* Σ11 (995)/(-3 -3 13)[1-10] asymmetric tilt grain boundary in diamond-cubic Si: r²SCAN (remark: not checked against measurements; may not be converged) interfacial work of separation 2.66 J/m²
* Σ9 (114)[1-10] symmetric tilt grain boundary in rock-salt TiC: RPBE (remark: not checked against measurements) interfacial work of separation 2.85 J/m²